pristine iridium (111) substrate, surface Ir atom (bonded to 9 Ir, and to Cl of the adsorbate; level with the adsorbate-free surface's top heavy atom; one of 5 alike) beside reacted WCl6 (split into Cl5W (on Ir) and Cl (on Ir)), coverage = 0.98/nm2
functional: RPBE ΔSCF on r2SCAN+rVV10 geometries
remark: its lab check passed, but had no case like this; other products may be lower
Ir 4f7/2 binding energy (referenced to the Fermi level, calibrated to one measured line): 60.51 eV
Ir 4f7/2 binding energy shift relative to the substrate peak: -0.30 eV